DFT results

At the RPBE//rev-vdW-DF2 level, the reaction SiH2CH3* → SiHCH3* + H* on Ru(0001) (remark: a bond is so stretched that an adsorbate may be little more than its pieces) shows a barrier height from the adsorbed reactant to the transition state of 0.16 eV.
According to RPBE//rev-vdW-DF2, the reaction Ti(CH3)2Cp2* → Ti(CH2)(CH3)Cp2* + H* on Si-terminated C49-TiSi2(021) (axes a < c < b) has a barrier height from the adsorbed reactant to the transition state of 1.49 eV and an E_TS relative to the gas-phase reactant of 1.49 eV.
According to r2SCAN+rVV10//rev-vdW-DF2, the reaction Al(C2H5)3Cl* → Al(C2H5)2Cl* + C2H5* on Al/Rh-terminated RhAl(110) (remark: the same calculation in rev-vdW-DF2 missed its lab check) has a barrier height from the adsorbed reactant to the transition state of 0.23 eV.
At the rev-vdW-DF2 level, H atom transfer from adsorbed CH3NCCH2 to the Al-terminated RuAl(100) surface, leaving CH3NCCH* (remark: this method missed its lab check) shows a barrier height from the adsorbed reactant to the transition state of 1.49 eV and an E_TS relative to the gas-phase reactant of -1.00 eV.
At the rev-vdW-DF2 level, Cl atom transfer from adsorbed SiCl2N(CH3)2 to the Si-terminated NbSi2(10-12) surface, leaving SiClN(CH3)2* (remark: this method missed its lab check) shows a barrier height from the adsorbed reactant to the transition state of 0.50 eV.
At the optB88-vdW//rev-vdW-DF2 level, the reaction Ir(Me-amd)(CO)2* → Ir(Me-amd)(CO)* + CO* on Si-terminated IrSi(011) (axes b < a < c) (Me-amd: N,N'-dimethylacetamidinate) (remark: the same calculation in rev-vdW-DF2 missed its lab check) shows a barrier height from the adsorbed reactant to the transition state of 0.53 eV and an E_TS relative to the gas-phase reactant of -2.90 eV.
According to optB88-vdW//rev-vdW-DF2, the reaction CH4* → CH3* + H* on Rh(211) (remark: the same calculation in rev-vdW-DF2 missed its lab check) has a barrier height from the adsorbed reactant to the transition state of 0.52 eV and an E_TS relative to the gas-phase reactant of 0.27 eV.
At the RPBE//rev-vdW-DF2 level, breakdown of MoO(OH)Br2 already adsorbed on molybdenum (110) into MoOBr2* and OH* (remark: further bonds break past the saddle) shows a barrier height from the adsorbed reactant to the transition state of 0.88 eV.